ordered SrMo1.5W0.5S6 (space group C2, monoclinic)
functional: mBEEF
remark: doubtful: it includes the strain energy of another functional's geometry
mixing energy relative to SrW2S6 and SrMo2S6 in the C2/m structure: -1.638 meV per atom